compound & system & method & remark & result \\
\hline
an O vacancy near the interface of amorphous SiO2 on amorphous InGaZnO4 & 2.2 Å into the amorphous InGaZnO4 from interface 2 & HSE06 & one site in one model; one charge is only metastable; the glass itself may hold the carrier; includes a wider rearrangement of the stack; an unsure charge correction; a lower structure may be missing; this method missed its lab check & E(+2/+1) − E$_V$, with E$_V$ of amorphous InGaZnO$_4$ 3.51 eV; E(+2/0) − E$_V$, with E$_V$ of amorphous InGaZnO$_4$ 2.80 eV \\
substitutional nitrogen (N_O) near the interface in an amorphous Al$_2$O$_3$-on-InGaZnO$_4$ stack, both layers amorphous & within a-Al$_2$O$_3$, 1.4 Å beyond interface 2, first shell of 3 Al & TASK & one site in one model; the same calculation in HSE06 missed its lab check & E(0/-1) − E$_V$, with E$_V$ of amorphous InGaZnO$_4$ 1.27 eV \\